Relaxed structures from a DFT study of Ar on W's site at the 1/2⟨111⟩ 71° mixed dislocation in W (Im-3m)

They can include metastable forms and reference structures, such as a clean host or a free molecule. Learned potentials proposed many of the starting structures, and made any amorphous part.

The defect in the dipole's cell (ArW608), relaxed in PBEsol with the first 426 atoms held:
609
Lattice="37.532 0 -0.4553 1.2473 31.2353 0.4388 0 0 8.1959" pbc="T T T"
W 36.922 8.81 -0.157
W 33.022 10.916 -0.154
W 36.726 13.341 -0.213
W 25.342 1.913 -0.13
W 33.29 2.059 -0.055
W 29.279 4.149 -0.1
W 21.42 4.219 -0.142
W 37.208 4.397 -0.07
W 25.363 6.362 -0.116
W 33.159 6.452 -0.11
W 17.566 6.561 -0.118
W 29.231 8.595 -0.12
W 21.526 8.669 -0.101
W 25.385 10.83 -0.106
W 17.797 11.057 -0.054
W 29.192 13.066 -0.135
W 21.614 13.177 -0.065
W 37.399 0.061 0.01
W 13.908 8.953 -0.039
W 6.756 9.249 0.12
W 10.371 11.446 0.058
W 2.994 11.273 0.212
W 26.29 24.372 0.174
W 22.369 26.709 0.159
W 22.564 31.059 0.244
W 3.523 6.744 0.343
W 26.559 28.706 0.284
W 30.724 26.583 0.443
W 30.574 30.956 0.372
W 3.838 2.419 0.469
W 34.691 28.949 0.456
W 7.907 4.784 0.565
W 35.304 20.107 0.642
W 34.958 24.601 0.555
W 20.04 2.066 0.737
W 11.978 2.424 0.666
W 35.546 11.012 0.735
W 35.432 15.554 0.689
W 31.661 17.626 0.715
W 31.445 22.164 0.694
W 27.98 1.911 0.811
W 24.043 4.155 0.781
W 31.907 4.207 0.823
W 16.131 4.413 0.751
W 27.957 6.356 0.797
W 20.171 6.474 0.792
W 35.771 6.537 0.798
W 12.288 6.76 0.789
W 24.091 8.611 0.802
W 31.803 8.641 0.783
W 16.423 8.842 0.838
W 27.934 10.818 0.79
W 20.313 10.959 0.836
W 24.13 13.098 0.822
W 31.718 13.124 0.751
W 27.919 15.289 0.785
W 24.166 17.601 0.849
W 27.91 19.725 0.782
W 35.968 2.169 0.872
W 12.826 11.303 0.92
W 20.399 15.504 0.876
W 24.369 22.143 0.865
W 9.076 9.259 1.008
W 1.271 26.945 0.972
W 5.451 11.428 1.072
W 1.678 13.475 1.123
W 1.591 18.018 1.079
W 25.101 26.576 1.12
W 21.138 28.942 1.104
W 1.912 8.925 1.174
W 25.244 30.956 1.188
W 2.36 4.516 1.311
W 6.277 6.861 1.318
W 29.261 28.708 1.277
W 33.258 31.059 1.315
W 2.561 0.18 1.399
W 6.558 2.53 1.437
W 29.542 24.377 1.395
W 33.459 26.722 1.402
W 37.383 29.07 1.386
W 37.806 20.226 1.523
W 33.908 22.313 1.539
W 37.581 24.701 1.46
W 14.682 2.297 1.61
W 10.719 4.663 1.593
W 34.229 13.221 1.635
W 37.92 15.684 1.569
W 34.142 17.763 1.59
W 30.37 19.81 1.641
W 22.698 1.971 1.667
W 30.627 1.967 1.747
W 26.66 4.128 1.707
W 18.784 4.309 1.671
W 34.549 4.293 1.742
W 22.768 6.404 1.702
W 30.556 6.389 1.712
W 14.949 6.658 1.708
W 26.66 8.584 1.707
W 18.968 8.748 1.732
W 34.368 8.715 1.682
W 30.483 10.849 1.685
W 22.843 10.88 1.731
W 26.659 13.057 1.709
W 30.436 15.331 1.663
W 26.661 17.521 1.716
W 26.745 21.979 1.705
W 11.452 9.096 1.848
W 15.3 11.17 1.795
W 19.111 13.28 1.779
W 22.894 15.396 1.759
W 22.994 19.936 1.793
W 7.911 11.514 1.931
W 23.532 24.479 1.924
W 4.376 9.074 2.019
W 4.16 13.613 1.998
W 23.842 28.814 2.048
W 19.877 31.177 2.043
W 0.517 11.131 2.072
W 27.912 26.455 2.149
W 27.909 30.916 2.146
W 0.861 6.637 2.158
W 31.981 28.82 2.245
W 35.952 31.177 2.249
W 1.129 2.289 2.257
W 5.096 4.655 2.27
W 36.144 26.841 2.329
W 9.261 2.533 2.429
W 36.43 22.428 2.415
W 32.297 24.494 2.371
W 17.369 2.176 2.541
W 9.531 6.867 2.54
W 36.726 13.341 2.519
W 32.94 15.429 2.542
W 36.627 17.897 2.471
W 32.826 19.965 2.501
W 25.342 1.913 2.602
W 29.279 4.149 2.632
W 21.42 4.219 2.59
W 13.451 4.529 2.555
W 25.363 6.362 2.616
W 33.159 6.452 2.622
W 17.566 6.561 2.614
W 29.231 8.595 2.612
W 21.526 8.669 2.631
W 36.922 8.81 2.575
W 25.385 10.83 2.626
W 33.022 10.916 2.578
W 29.192 13.066 2.597
W 25.4 15.314 2.639
W 29.167 17.53 2.582
W 29.065 21.989 2.593
W 37.399 0.061 2.742
W 33.29 2.059 2.677
W 37.208 4.397 2.662
W 13.908 8.953 2.693
W 17.797 11.057 2.678
W 21.614 13.177 2.667
W 21.683 17.723 2.705
W 25.449 19.793 2.655
W 10.371 11.446 2.79
W 2.529 29.18 2.769
W 6.756 9.249 2.852
W 2.994 11.273 2.944
W 2.88 15.809 2.904
W 26.289 24.372 2.905
W 22.369 26.709 2.891
W 26.559 28.706 3.016
W 22.564 31.059 2.976
W 3.523 6.744 3.075
W 30.574 30.956 3.104
W 3.838 2.419 3.201
W 30.724 26.583 3.175
W 34.69 28.949 3.188
W 7.907 4.784 3.297
W 34.958 24.601 3.287
W 11.978 2.424 3.398
W 35.432 15.554 3.421
W 31.661 17.626 3.447
W 35.304 20.107 3.374
W 31.445 22.164 3.426
W 27.98 1.911 3.543
W 20.04 2.066 3.469
W 24.043 4.155 3.513
W 16.131 4.413 3.483
W 27.957 6.356 3.529
W 20.171 6.474 3.524
W 35.771 6.537 3.53
W 12.288 6.76 3.521
W 24.091 8.611 3.534
W 31.803 8.641 3.515
W 27.934 10.818 3.522
W 35.546 11.012 3.467
W 31.718 13.124 3.483
W 27.919 15.289 3.517
W 27.909 19.725 3.514
W 35.968 2.169 3.604
W 31.907 4.207 3.555
W 16.423 8.842 3.57
W 20.313 10.959 3.568
W 24.13 13.098 3.554
W 20.399 15.504 3.608
W 24.166 17.601 3.581
W 24.369 22.143 3.597
W 9.076 9.259 3.741
W 12.826 11.303 3.652
W 1.271 26.945 3.704
W 5.451 11.428 3.804
W 1.591 18.018 3.811
W 21.138 28.942 3.835
W 1.912 8.925 3.906
W 1.678 13.475 3.855
W 25.101 26.576 3.852
W 25.244 30.956 3.92
W 2.36 4.516 4.043
W 6.277 6.861 4.05
W 29.261 28.708 4.009
W 33.258 31.059 4.047
W 2.561 0.18 4.131
W 29.542 24.378 4.127
W 33.459 26.722 4.134
W 37.383 29.07 4.118
W 6.558 2.53 4.169
W 37.581 24.701 4.192
W 14.682 2.297 4.342
W 10.719 4.663 4.325
W 37.92 15.684 4.301
W 34.142 17.763 4.322
W 37.806 20.226 4.255
W 33.908 22.313 4.271
W 22.698 1.971 4.399
W 26.66 4.128 4.439
W 18.784 4.309 4.403
W 22.768 6.404 4.434
W 30.556 6.389 4.444
W 14.949 6.658 4.44
W 26.66 8.584 4.439
W 34.368 8.715 4.414
W 30.483 10.849 4.417
W 26.659 13.057 4.441
W 34.229 13.221 4.367
W 30.436 15.331 4.395
W 26.661 17.521 4.448
W 30.37 19.81 4.373
W 26.745 21.979 4.436
W 30.627 1.967 4.479
W 34.549 4.293 4.474
W 18.968 8.748 4.464
W 22.843 10.88 4.463
W 15.3 11.17 4.526
W 19.111 13.28 4.511
W 22.894 15.396 4.491
W 22.995 19.936 4.525
W 11.452 9.096 4.58
W 7.911 11.514 4.663
W 4.16 13.613 4.73
W 23.532 24.479 4.656
W 4.376 9.074 4.751
W 0.517 11.131 4.804
W 23.842 28.814 4.78
W 19.877 31.177 4.775
W 0.861 6.637 4.89
W 27.912 26.455 4.881
W 27.908 30.916 4.878
W 1.129 2.289 4.989
W 5.096 4.655 5.002
W 31.981 28.82 4.977
W 35.952 31.177 4.981
W 36.43 22.428 5.147
W 32.297 24.494 5.102
W 36.144 26.841 5.061
W 9.261 2.533 5.161
W 36.627 17.897 5.203
W 32.826 19.965 5.233
W 25.342 1.913 5.334
W 17.369 2.176 5.273
W 21.42 4.219 5.322
W 13.451 4.529 5.287
W 25.363 6.362 5.348
W 17.566 6.561 5.346
W 9.53 6.866 5.272
W 29.231 8.595 5.344
W 36.922 8.81 5.307
W 33.022 10.916 5.31
W 29.192 13.066 5.329
W 36.726 13.341 5.251
W 32.94 15.429 5.274
W 29.167 17.53 5.314
W 29.065 21.989 5.325
W 33.29 2.059 5.409
W 29.279 4.149 5.364
W 37.207 4.397 5.394
W 33.159 6.452 5.354
W 21.526 8.669 5.363
W 13.908 8.953 5.425
W 25.385 10.83 5.358
W 17.797 11.057 5.41
W 21.614 13.177 5.399
W 25.4 15.314 5.371
W 21.683 17.723 5.437
W 25.449 19.793 5.387
W 37.399 0.061 5.474
W 10.371 11.446 5.522
W 2.529 29.18 5.501
W 6.756 9.249 5.584
W 2.88 15.809 5.636
W 26.29 24.372 5.637
W 22.369 26.709 5.623
W 2.994 11.273 5.676
W 26.559 28.706 5.748
W 22.564 31.059 5.708
W 3.523 6.744 5.807
W 30.574 30.956 5.836
W 3.838 2.419 5.933
W 30.724 26.583 5.907
W 34.69 28.949 5.92
W 7.907 4.784 6.029
W 34.958 24.601 6.019
W 11.978 2.424 6.13
W 35.304 20.107 6.106
W 20.04 2.066 6.201
W 24.043 4.155 6.245
W 16.131 4.413 6.215
W 31.803 8.641 6.246
W 35.546 11.012 6.199
W 31.718 13.124 6.215
W 27.919 15.289 6.249
W 35.432 15.554 6.153
W 31.661 17.626 6.179
W 27.909 19.725 6.246
W 31.445 22.164 6.158
W 27.98 1.911 6.275
W 35.968 2.169 6.336
W 31.907 4.207 6.287
W 27.957 6.356 6.261
W 20.171 6.474 6.256
W 35.771 6.537 6.262
W 12.288 6.76 6.253
W 24.091 8.611 6.266
W 16.423 8.842 6.302
W 27.934 10.818 6.254
W 20.313 10.959 6.3
W 24.13 13.098 6.286
W 20.399 15.504 6.34
W 24.166 17.601 6.313
W 24.369 22.143 6.329
W 12.826 11.303 6.384
W 1.271 26.945 6.436
W 9.076 9.26 6.472
W 5.451 11.428 6.536
W 1.591 18.018 6.543
W 1.912 8.925 6.638
W 1.678 13.475 6.587
W 25.101 26.576 6.584
W 21.138 28.942 6.567
W 29.261 28.708 6.741
W 25.244 30.956 6.652
W 2.36 4.516 6.775
W 6.277 6.861 6.782
W 33.258 31.059 6.779
W 2.561 0.18 6.863
W 6.558 2.53 6.901
W 29.542 24.377 6.859
W 37.581 24.701 6.924
W 33.459 26.722 6.866
W 37.383 29.07 6.85
W 37.92 15.684 7.033
W 37.806 20.226 6.987
W 33.908 22.313 7.003
W 22.698 1.971 7.132
W 14.682 2.297 7.074
W 18.784 4.309 7.135
W 10.719 4.663 7.057
W 34.368 8.715 7.146
W 30.483 10.849 7.149
W 34.229 13.221 7.099
W 30.436 15.331 7.127
W 34.142 17.763 7.054
W 30.37 19.81 7.105
W 30.627 1.967 7.211
W 26.66 4.128 7.171
W 34.549 4.293 7.206
W 22.768 6.404 7.166
W 30.556 6.389 7.176
W 14.949 6.658 7.172
W 26.66 8.584 7.171
W 18.968 8.748 7.196
W 22.843 10.88 7.195
W 26.659 13.057 7.173
W 19.111 13.28 7.243
W 22.894 15.396 7.223
W 26.661 17.521 7.18
W 26.745 21.979 7.169
W 11.452 9.096 7.312
W 15.3 11.17 7.259
W 22.995 19.936 7.257
W 7.911 11.514 7.395
W 23.532 24.479 7.388
W 4.376 9.074 7.483
W 0.517 11.131 7.536
W 4.16 13.613 7.462
W 23.842 28.814 7.512
W 19.877 31.177 7.507
W 0.861 6.637 7.622
W 27.912 26.455 7.613
W 27.909 30.916 7.61
W 1.129 2.289 7.721
W 5.096 4.655 7.734
W 31.981 28.82 7.709
W 35.952 31.177 7.713
W 32.297 24.494 7.835
W 36.144 26.841 7.793
W 9.261 2.532 7.893
W 36.627 17.897 7.935
W 36.43 22.428 7.879
W 17.369 2.176 8.005
W 13.451 4.529 8.019
W 9.531 6.866 8.004
W 32.94 15.429 8.006
W 29.167 17.53 8.046
W 32.826 19.965 7.965
W 25.4 15.314 8.103
W 25.449 19.793 8.119
W 29.065 21.989 8.057
W 21.683 17.723 8.169
W 2.529 29.18 8.234
W 2.88 15.809 8.368
W 6.653 13.708 0.131
W 7.911 0.324 0.568
W 15.943 0.062 0.671
W 16.62 13.393 0.892
W 16.712 17.956 0.935
W 20.521 20.069 0.918
W 9.159 13.716 0.996
W 12.927 15.839 0.956
W 9.168 18.192 0.998
W 12.993 20.325 1.009
W 5.335 20.39 1.031
W 1.452 22.523 1.032
W 16.84 22.491 0.973
W 9.123 22.654 1.041
W 20.872 24.581 1.005
W 5.26 24.851 1.004
W 13.073 24.871 1.048
W 17.039 26.933 1.044
W 9.165 27.103 1.001
W 5.192 29.273 0.968
W 13.124 29.272 1.048
W 5.384 15.907 1.051
W 10.575 0.283 1.526
W 15.422 15.732 1.838
W 19.201 17.847 1.822
W 11.654 13.638 1.864
W 7.901 15.949 1.928
W 11.693 18.128 1.895
W 15.516 20.271 1.88
W 7.876 20.416 1.93
W 19.399 22.397 1.874
W 4.015 22.597 1.932
W 15.661 24.772 1.927
W 7.85 24.888 1.921
W 3.913 27.033 1.892
W 11.778 27.098 1.937
W 7.838 29.33 1.903
W 4.103 18.114 1.964
W 11.727 22.631 1.953
W 19.689 26.826 1.963
W 15.782 29.175 1.978
W 5.245 0.283 2.341
W 13.256 0.182 2.469
W 14.137 13.514 2.74
W 17.911 15.619 2.723
W 10.417 15.924 2.804
W 14.207 18.059 2.781
W 6.631 18.171 2.847
W 18.027 20.186 2.764
W 10.433 20.403 2.809
W 21.912 22.286 2.752
W 6.588 22.644 2.839
W 14.301 22.569 2.8
W 18.256 24.675 2.828
W 2.659 24.787 2.824
W 10.451 24.887 2.818
W 6.542 27.095 2.812
W 10.475 29.327 2.841
W 6.653 13.708 2.863
W 2.797 20.322 2.869
W 14.401 27.021 2.86
W 18.453 29.064 2.905
W 7.911 0.325 3.3
W 15.943 0.062 3.404
W 16.62 13.393 3.624
W 9.159 13.716 3.728
W 12.929 15.842 3.69
W 16.708 17.957 3.669
W 9.163 18.181 3.734
W 20.522 20.069 3.651
W 12.982 20.35 3.724
W 16.853 22.49 3.709
W 20.873 24.581 3.737
W 5.262 24.848 3.738
W 9.158 27.114 3.736
W 5.192 29.273 3.7
W 5.384 15.907 3.783
W 5.336 20.393 3.765
W 1.452 22.523 3.765
W 9.154 22.655 3.754
W 13.056 24.843 3.758
W 17.035 26.933 3.778
W 13.126 29.269 3.782
W 10.576 0.283 4.258
W 11.655 13.638 4.595
W 15.422 15.733 4.57
W 19.201 17.846 4.553
W 11.689 18.127 4.618
W 15.518 20.273 4.603
W 19.4 22.396 4.607
W 11.732 22.628 4.605
W 7.851 24.891 4.644
W 3.913 27.032 4.623
W 7.838 29.33 4.635
W 7.901 15.948 4.661
W 4.103 18.115 4.695
W 7.879 20.414 4.653
W 4.016 22.598 4.664
W 15.661 24.768 4.651
W 19.689 26.826 4.694
W 11.776 27.098 4.661
W 15.782 29.175 4.71
W 5.245 0.283 5.074
W 13.256 0.181 5.202
W 14.137 13.514 5.472
W 17.911 15.619 5.455
W 10.419 15.921 5.538
W 14.202 18.07 5.517
W 18.027 20.182 5.498
W 10.422 20.378 5.524
W 21.913 22.286 5.485
W 14.33 22.565 5.514
W 10.435 24.915 5.528
W 6.538 27.094 5.546
W 6.653 13.708 5.596
W 6.627 18.171 5.58
W 2.798 20.323 5.601
W 6.601 22.645 5.574
W 18.258 24.677 5.562
W 2.66 24.787 5.556
W 14.394 27.01 5.595
W 18.453 29.063 5.637
W 10.476 29.331 5.575
W 7.91 0.324 6.033
W 15.944 0.063 6.136
W 16.62 13.392 6.356
W 12.925 15.843 6.42
W 16.71 17.961 6.4
W 20.522 20.069 6.383
W 12.983 20.341 6.439
W 16.863 22.49 6.44
W 5.192 29.273 6.433
W 9.159 13.717 6.461
W 5.384 15.907 6.516
W 9.158 18.172 6.464
W 5.341 20.389 6.496
W 1.451 22.523 6.497
W 9.149 22.657 6.469
W 20.872 24.581 6.47
W 13.06 24.848 6.472
W 5.265 24.852 6.469
W 17.036 26.928 6.509
W 9.152 27.122 6.467
W 13.12 29.267 6.514
W 10.575 0.283 6.99
W 11.654 13.637 7.328
W 15.42 15.736 7.299
W 19.201 17.846 7.286
W 15.504 20.279 7.34
W 19.397 22.397 7.342
W 7.902 15.951 7.396
W 4.103 18.115 7.427
W 11.691 18.14 7.355
W 7.891 20.423 7.389
W 4.019 22.598 7.393
Ar 11.723 22.663 7.379
W 15.647 24.763 7.386
W 7.863 24.882 7.381
W 19.689 26.826 7.426
W 3.912 27.032 7.355
W 11.776 27.082 7.397
W 15.781 29.173 7.438
W 7.84 29.328 7.37
W 5.244 0.284 7.806
W 13.256 0.181 7.933
W 14.137 13.514 8.203
W 17.911 15.619 8.186
W 14.212 18.05 8.247
W 18.021 20.181 8.229
W 21.914 22.286 8.216
W 10.421 15.925 8.268
W 6.629 18.176 8.311
W 2.798 20.323 8.332
W 10.433 20.396 8.291
W 6.578 22.644 8.304
W 14.305 22.569 8.281
W 18.253 24.678 8.292
W 2.66 24.786 8.287
W 10.446 24.892 8.3
W 14.408 27.03 8.325
W 6.54 27.089 8.276
W 10.48 29.326 8.305
W 18.453 29.064 8.368

The defect in the perfect supercell (ArW215), relaxed in PBEsol with the first 36 atoms held:
216
Lattice="20.6059 0 -0.9107 11.5908 20.0759 0 0 0 8.1959" pbc="T T T"
W 7.727 8.923 0
W 11.591 11.153 0
W 23.182 13.384 0
W 19.318 15.615 0
W 10.303 8.923 0.911
W 6.439 11.153 0.911
W 18.03 13.384 0.911
W 21.894 15.615 0.911
W 9.015 6.692 1.821
W 9.015 11.153 1.821
W 20.606 13.384 1.821
W 20.606 17.845 1.821
W 7.727 8.923 2.732
W 11.591 11.153 2.732
W 23.182 13.384 2.732
W 19.318 15.615 2.732
W 10.303 8.923 3.643
W 6.439 11.153 3.643
W 18.03 13.384 3.643
W 21.894 15.615 3.643
W 9.015 6.692 4.553
W 9.015 11.153 4.553
W 20.606 13.384 4.553
W 20.606 17.845 4.553
W 7.727 8.923 5.464
W 11.591 11.153 5.464
W 23.182 13.384 5.464
W 19.318 15.615 5.464
W 10.303 8.923 6.375
W 6.439 11.153 6.375
W 18.03 13.384 6.375
W 21.894 15.615 6.375
W 9.015 6.692 7.285
W 9.015 11.153 7.285
W 20.606 13.384 7.285
W 20.606 17.845 7.285
W 7.728 -0.001 0.001
W 15.455 0.004 -0.001
W 3.876 2.229 -0.006
W 11.593 2.232 -0.004
Ar 19.332 2.233 -0.001
W 7.728 4.461 0
W 15.458 4.461 -0.001
W 3.864 6.689 0.001
W 11.591 6.693 -0.001
W 19.318 6.688 -0.001
W 15.456 8.922 0.002
W 23.182 8.922 -0.004
W 19.319 11.153 0
W 7.726 13.383 0
W 15.455 13.383 0
W 11.588 15.615 0.003
W 27.045 15.616 0.003
W 15.455 17.847 0.002
W 23.181 17.846 -0.001
W 30.909 17.85 0
W 2.573 0.001 0.91
W 10.302 0.001 0.909
W 6.438 2.229 0.914
W 14.155 2.232 0.915
W 2.576 4.458 0.91
W 10.303 4.462 0.909
W 18.025 4.475 0.913
W 6.44 6.691 0.911
W 14.167 6.69 0.907
W 21.9 6.701 0.913
W 18.033 8.922 0.907
W 14.166 11.154 0.911
W 21.895 11.154 0.91
W 10.302 13.384 0.91
W 25.757 13.385 0.91
W 14.165 15.615 0.908
W 18.03 17.845 0.911
W 25.757 17.848 0.908
W 29.611 20.066 0.918
W 5.149 -0.002 1.819
W 12.875 0.001 1.821
W 1.299 2.231 1.825
W 9.016 2.23 1.82
W 5.151 4.462 1.819
W 12.875 4.463 1.821
W 16.749 6.681 1.813
W 5.152 8.922 1.82
W 12.879 8.924 1.821
W 20.608 8.926 1.82
W 16.742 11.154 1.821
W 24.47 11.154 1.821
W 12.878 13.383 1.821
W 9.015 15.616 1.818
W 16.743 15.613 1.821
W 24.469 15.615 1.821
W 12.884 17.835 1.826
W 28.337 17.857 1.813
W 16.704 2.231 1.85
W 20.628 4.496 1.854
W 7.728 0 2.732
W 3.852 2.229 2.725
W 11.588 2.232 2.731
W 7.728 4.46 2.732
W 15.444 4.467 2.735
W 3.866 6.693 2.732
W 11.59 6.693 2.732
W 19.32 6.705 2.734
W 15.455 8.924 2.73
W 23.184 8.924 2.731
W 19.318 11.153 2.732
W 7.727 13.384 2.732
W 15.454 13.385 2.731
W 11.59 15.612 2.733
W 27.044 15.614 2.733
W 15.457 17.842 2.733
W 23.181 17.846 2.732
W 27.032 20.073 2.736
W 19.316 2.231 2.769
W 11.608 20.043 2.765
W 10.302 0 3.642
W 6.441 2.23 3.641
W 14.165 2.232 3.645
W 2.587 4.467 3.646
W 10.302 4.462 3.641
W 18.026 4.468 3.627
W 6.441 6.691 3.643
W 14.168 6.697 3.639
W 21.897 6.692 3.645
W 18.028 8.922 3.639
W 14.167 11.154 3.643
W 21.894 11.155 3.642
W 10.302 13.384 3.643
W 25.758 13.385 3.642
W 14.167 15.613 3.642
W 29.616 15.615 3.64
W 10.303 17.834 3.648
W 18.031 17.845 3.643
W 25.758 17.843 3.639
W 14.176 20.068 3.647
W 29.616 20.071 3.631
W 1.296 2.23 4.539
W 16.742 6.692 4.549
W 28.331 17.846 4.549
W 5.154 0.002 4.551
W 12.876 0.005 4.555
W 9.015 2.231 4.553
W 16.735 2.232 4.565
W 5.154 4.457 4.55
W 12.876 4.46 4.554
W 20.612 4.468 4.563
W 5.153 8.923 4.553
W 12.878 8.924 4.553
W 20.611 8.923 4.555
W 16.743 11.155 4.553
W 24.469 11.153 4.554
W 12.878 13.383 4.553
W 16.743 15.614 4.553
W 24.468 15.614 4.554
W 12.88 17.845 4.556
W 19.322 2.232 5.424
W 7.729 -0.001 5.464
W 3.866 2.229 5.459
W 11.589 2.231 5.464
W 7.729 4.461 5.464
W 15.445 4.47 5.457
W 3.863 6.695 5.466
W 11.59 6.692 5.463
W 19.319 6.703 5.457
W 15.454 8.925 5.464
W 23.183 8.924 5.462
W 19.319 11.153 5.463
W 7.727 13.382 5.464
W 15.454 13.384 5.463
W 11.593 15.615 5.467
W 27.043 15.613 5.464
W 15.453 17.841 5.466
W 23.181 17.846 5.463
W 11.595 20.07 5.477
W 27.034 20.07 5.458
W 18.012 4.492 6.34
W 29.6 20.044 6.343
W 10.302 0.001 6.374
W 6.443 2.229 6.374
W 14.18 2.232 6.38
W 2.589 4.466 6.369
W 10.303 4.462 6.374
W 6.44 6.692 6.374
W 14.164 6.695 6.373
W 21.89 6.682 6.381
W 18.031 8.925 6.373
W 14.167 11.152 6.375
W 21.894 11.153 6.374
W 10.303 13.384 6.374
W 25.757 13.384 6.375
W 14.166 15.613 6.375
W 10.301 17.833 6.371
W 18.031 17.844 6.374
W 25.755 17.844 6.373
W 14.179 20.07 6.37
W 1.33 2.23 7.25
W 5.155 -0.001 7.284
W 12.88 0 7.287
W 9.014 2.231 7.286
W 16.73 2.231 7.279
W 5.156 4.461 7.284
W 12.881 4.463 7.286
W 20.616 4.472 7.276
W 16.737 6.703 7.279
W 5.152 8.922 7.285
W 12.878 8.924 7.285
W 20.606 8.921 7.287
W 16.743 11.154 7.285
W 24.47 11.153 7.286
W 12.879 13.384 7.285
W 9.013 15.612 7.285
W 16.742 15.613 7.286
W 24.469 15.615 7.286
W 28.327 17.837 7.28
W 12.873 17.856 7.292
W 11.597 20.065 8.192
